{"formula": "K2AgSbO4", "sg": "P4/mmm", "xc": "r2SCAN meta-GGA", "formation energy from the elements [eV/atom]": -1.38}
{"formula": "cubic Laves phase YCo2", "sg": "Fd-3m", "xc": "r2SCAN meta-GGA", "formation energy from the elements [eV/atom]": -0.08}
{"formula": "PdHfF8", "sg": "C2/c", "xc": "r2SCAN+rVV10", "formation energy from the elements [eV/atom]": -2.66}
{"formula": "Y2MgGeO6", "sg": "P2_1/c", "xc": "HSE06 hybrid DFT", "formation energy from the elements [eV/atom]": -2.98}
{"formula": "Ca2Zr3Ge4", "sg": "P4_12_12", "xc": "DFT (PBEsol)", "formation energy from the elements [eV/atom]": -0.78}
{"formula": "HgOS", "sg": "R-3m", "xc": "r2SCAN+rVV10", "formation energy from the elements [eV/atom]": -0.69}
{"formula": "CuFeSiS4", "sg": "I-4", "xc": "r2SCAN meta-GGA", "formation energy from the elements [eV/atom]": -0.58}
{"formula": "CdSc2S4", "sg": "Fd-3m", "xc": "r2SCAN+rVV10", "formation energy from the elements [eV/atom]": -1.83}